First-principles data

1. hexagonal YCoGa in P$\bar{6}$2m: DFT (r2SCAN) max. atomic moment 1.31 Bohr magnetons, μ_0M_s 0.00 T, spin polarization ratio at the Fermi energy (absolute value) 0.0 %